- Al5Mo (R-3c): RPBE + Boltzmann transport (remark: the same calculation in r2SCAN missed its lab check) phonon-limited electrical resistivity along a at 295 K 22.2 uOhm cm, c-axis phonon-limited resistivity at 295 K 22.1 uOhm cm, direction-averaged phonon-limited resistivity at 295 K 22.1 uOhm cm
- Li2AgAl (F-43m): PBEsol + Boltzmann transport (remark: the same calculation in r2SCAN missed its lab check) phonon-limited electrical resistivity at 295 K 6.37 uOhm cm, phonon-limited electrical resistivity at 373 K 8.36 uOhm cm, phonon-limited electrical resistivity at 673 K 15.7 uOhm cm
- NiAs-type RhTe: r2SCAN + Boltzmann transport with electron-phonon scattering (remark: this method missed its lab check) phonon-limited electrical resistivity along a at 295 K 26.8 uOhm cm, c-axis phonon-limited resistivity at 295 K 21.4 uOhm cm, phonon-limited ρ (295 K, from direction-averaged σ) 24.7 uOhm cm, λ_mfp at 295 K, from ρλ/ρe-ph 4.28 nm
- Pd2Be (I4/mmm): RPBE + Boltzmann transport with electron-phonon scattering (remark: the same calculation in r2SCAN missed its lab check) phonon-limited electrical resistivity along a at 295 K 3.28 uOhm cm, c-axis phonon-limited resistivity at 295 K 5.37 uOhm cm, phonon-limited ρ (295 K, from direction-averaged σ) 3.77 uOhm cm, λ_mfp at 295 K, from ρλ/ρe-ph 24.6 nm
- LiAg2Al (Fm-3m): PBEsol + Boltzmann transport (remark: the same calculation in r2SCAN missed its lab check) phonon-limited electrical resistivity at 295 K 4.60 uOhm cm, phonon-limited electrical resistivity at 373 K 5.95 uOhm cm, phonon-limited electrical resistivity at 673 K 11.0 uOhm cm
- HgIn (R-3m): RPBE + Boltzmann transport with electron-phonon scattering (remark: the same calculation in r2SCAN missed its lab check; this method's cell differs greatly from the main one's) phonon-limited electrical resistivity along a at 295 K 40.7 uOhm cm, c-axis phonon-limited resistivity at 295 K 35.8 uOhm cm, phonon-limited ρ (295 K, from direction-averaged σ) 38.9 uOhm cm, λ_mfp at 295 K, from ρλ/ρe-ph 2.53 nm
- Nb (Im-3m): PBEsol + Boltzmann transport (remark: the mean free path is too short for Boltzmann transport to be reliable) phonon-limited electrical resistivity at 295 K 15.8 uOhm cm, phonon-limited electrical resistivity at 373 K 20.2 uOhm cm, phonon-limited electrical resistivity at 673 K 36.4 uOhm cm
- Li2AuGa (F-43m): RPBE + Boltzmann transport with electron-phonon scattering (remark: the same calculation in r2SCAN missed its lab check) phonon-limited electrical resistivity at 295 K 10.8 uOhm cm, λ_mfp at 295 K, from ρλ/ρe-ph 8.82 nm
- β-LiAg (Pm-3m): r2SCAN + SOC + Boltzmann transport (remark: the same calculation in r2SCAN missed its lab check) phonon-limited electrical resistivity at 295 K 7.74 uOhm cm, phonon-limited electrical resistivity at 373 K 9.94 uOhm cm, phonon-limited electrical resistivity at 673 K 18.2 uOhm cm
- Heusler MgNi2Sn: r2SCAN + SOC + Boltzmann transport (remark: the same calculation in r2SCAN missed its lab check) phonon-limited electrical resistivity at 295 K 8.68 uOhm cm, phonon-limited electrical resistivity at 373 K 11.1 uOhm cm, phonon-limited electrical resistivity at 673 K 20.2 uOhm cm
- Ga (Cmcm): r2SCAN + Boltzmann transport (remark: the lattice has imaginary phonons at 295 K in one or more functionals) phonon-limited electrical resistivity along a at 295 K 12.0 uOhm cm, ρb(295 K), phonon-limited 10.1 uOhm cm, c-axis phonon-limited resistivity at 295 K 7.83 uOhm cm, direction-averaged phonon-limited resistivity at 295 K 9.68 uOhm cm
- Zr2Si (I4/mcm): PBEsol + Boltzmann transport (remark: the same calculation in r2SCAN missed its lab check) phonon-limited electrical resistivity along a at 295 K 28.6 uOhm cm, c-axis phonon-limited resistivity at 295 K 11.5 uOhm cm, direction-averaged phonon-limited resistivity at 295 K 19.2 uOhm cm
- half-Heusler MgNiSb: r2SCAN + Boltzmann transport (remark: this method missed its lab check) phonon-limited electrical resistivity at 295 K 8.57 uOhm cm, phonon-limited electrical resistivity at 373 K 11.1 uOhm cm, phonon-limited electrical resistivity at 673 K 20.2 uOhm cm
- 211 MAX phase Ti2AlC: r2SCAN + Boltzmann transport (remark: this method missed its lab check) phonon-limited electrical resistivity along a at 295 K 8.23 uOhm cm, c-axis phonon-limited resistivity at 295 K 32.1 uOhm cm, direction-averaged phonon-limited resistivity at 295 K 10.9 uOhm cm
- L12 LuGa3: PBEsol + Boltzmann transport (remark: the same calculation in r2SCAN missed its lab check) phonon-limited electrical resistivity at 295 K 11.6 uOhm cm, phonon-limited electrical resistivity at 373 K 14.7 uOhm cm, phonon-limited electrical resistivity at 673 K 26.1 uOhm cm
- rocksalt ScP (Fm-3m): PBEsol + Boltzmann transport with electron-phonon scattering (remark: the same calculation in r2SCAN missed its lab check) phonon-limited electrical resistivity at 295 K 12.0 uOhm cm, λ_mfp at 295 K, from ρλ/ρe-ph 29.1 nm
- NaTl-type LiCd: RPBE + Boltzmann transport with electron-phonon scattering (remark: the same calculation in r2SCAN missed its lab check) phonon-limited electrical resistivity at 295 K 10.7 uOhm cm, λ_mfp at 295 K, from ρλ/ρe-ph 10.1 nm
- B20 RhGe (P2_13): r2SCAN + Boltzmann transport with electron-phonon scattering (remark: this method missed its lab check) phonon-limited electrical resistivity at 295 K 55.7 uOhm cm, λ_mfp at 295 K, from ρλ/ρe-ph 10.9 nm
- AgCdSb (F-43m): RPBE + Boltzmann transport with electron-phonon scattering (remark: the same calculation in r2SCAN missed its lab check; without dispersion, so weakly bound layers or chains may lie too far apart) phonon-limited electrical resistivity at 295 K 40.5 uOhm cm, λ_mfp at 295 K, from ρλ/ρe-ph 4.15 nm
- ZrNi2Si2 (I4/mmm): PBEsol + Boltzmann transport (remark: the same calculation in r2SCAN missed its lab check) phonon-limited electrical resistivity along a at 295 K 15.3 uOhm cm, c-axis phonon-limited resistivity at 295 K 8.53 uOhm cm, direction-averaged phonon-limited resistivity at 295 K 12.1 uOhm cm
- Mo3B2 (P4/mbm): r2SCAN + SOC + Boltzmann transport (remark: the same calculation in r2SCAN missed its lab check) phonon-limited electrical resistivity along a at 295 K 19.2 uOhm cm, c-axis phonon-limited resistivity at 295 K 28.1 uOhm cm, direction-averaged phonon-limited resistivity at 295 K 21.5 uOhm cm
- δ-Pd2Al3 (P-3m1): PBEsol + Boltzmann transport (remark: the same calculation in r2SCAN missed its lab check) phonon-limited electrical resistivity along a at 295 K 5.67 uOhm cm, c-axis phonon-limited resistivity at 295 K 7.64 uOhm cm, direction-averaged phonon-limited resistivity at 295 K 6.20 uOhm cm
- PdCd (P4/mmm): PBEsol + Boltzmann transport (remark: the same calculation in r2SCAN missed its lab check) phonon-limited electrical resistivity along a at 295 K 4.12 uOhm cm, c-axis phonon-limited resistivity at 295 K 2.07 uOhm cm, direction-averaged phonon-limited resistivity at 295 K 3.10 uOhm cm
- Pt2CuIn (P4/mmm): r2SCAN + Boltzmann transport with electron-phonon scattering (remark: this method missed its lab check) phonon-limited electrical resistivity along a at 295 K 8.87 uOhm cm, c-axis phonon-limited resistivity at 295 K 5.23 uOhm cm, phonon-limited ρ (295 K, from direction-averaged σ) 7.20 uOhm cm, λ_mfp at 295 K, from ρλ/ρe-ph 21.0 nm
- Pt2In3 (P-3m1): r2SCAN + Boltzmann transport with electron-phonon scattering (remark: this method missed its lab check) phonon-limited electrical resistivity along a at 295 K 7.67 uOhm cm, c-axis phonon-limited resistivity at 295 K 14.4 uOhm cm, phonon-limited ρ (295 K, from direction-averaged σ) 9.09 uOhm cm, λ_mfp at 295 K, from ρλ/ρe-ph 20.3 nm
- half-Heusler MgPdSb (F-43m): PBEsol + Boltzmann transport with electron-phonon scattering (remark: the same calculation in r2SCAN missed its lab check) phonon-limited electrical resistivity at 295 K 9.83 uOhm cm, λ_mfp at 295 K, from ρλ/ρe-ph 11.5 nm
- beta′-AuZn: r2SCAN + Boltzmann transport with electron-phonon scattering (remark: this method missed its lab check; the lattice has imaginary phonons at 295 K in one or more functionals; the phonons aren't converged) phonon-limited electrical resistivity at 295 K 10.5 uOhm cm, λ_mfp at 295 K, from ρλ/ρe-ph 7.88 nm
- Pt5AgSi (P4/mmm): r2SCAN + SOC + Boltzmann transport (remark: the same calculation in r2SCAN missed its lab check) phonon-limited electrical resistivity along a at 295 K 14.9 uOhm cm, c-axis phonon-limited resistivity at 295 K 25.2 uOhm cm, direction-averaged phonon-limited resistivity at 295 K 17.2 uOhm cm
- face-centered cubic Al: r2SCAN + Boltzmann transport with electron-phonon scattering phonon-limited electrical resistivity at 295 K 2.15 uOhm cm, λ_mfp at 295 K, from ρλ/ρe-ph 24.7 nm
- B2 YCd (Pm-3m): RPBE + Boltzmann transport with electron-phonon scattering (remark: the same calculation in r2SCAN missed its lab check) phonon-limited electrical resistivity at 295 K 31.2 uOhm cm, λ_mfp at 295 K, from ρλ/ρe-ph 4.15 nm
- half-Heusler MgPtSb: r2SCAN + SOC + Boltzmann transport (remark: the same calculation in r2SCAN missed its lab check) phonon-limited electrical resistivity at 295 K 12.0 uOhm cm, phonon-limited electrical resistivity at 373 K 15.4 uOhm cm, phonon-limited electrical resistivity at 673 K 28.2 uOhm cm
- hexagonal PtPb: RPBE + Boltzmann transport (remark: the same calculation in r2SCAN missed its lab check) phonon-limited electrical resistivity along a at 295 K 18.0 uOhm cm, c-axis phonon-limited resistivity at 295 K 34.3 uOhm cm, direction-averaged phonon-limited resistivity at 295 K 21.4 uOhm cm